With r²SCAN+SOC, we obtain for a P atom occupying a Te lattice site in IrSc6Te2 (P31m) (1 in 12) (remark: doubtful: it includes the strain energy of another functional's geometry) a ΔE_sub of -0.6 eV.
With PET-OMat-S (machine-learned potential), we obtain for Y4BSe3 (Cmmm) a mean atomic volume of 23 Å³/atom.